[HSE06] Pb2ZnSnS4 (space group R-3m): formation energy = -0.48 eV/atom
[PET-OMat-S (machine-learned potential)] tetragonal Ca2LiGa3Al4 (space group P-4m2, tetragonal): formation energy = -0.30 eV/atom
[MS2] rhombohedral KScSSe (space group R3m, rhombohedral): formation energy = -1.86 eV/atom
[PET-OMat-S (machine-learned potential)] trigonal Ga3Al5N7P (space group P3m1, trigonal): formation energy = -0.95 eV/atom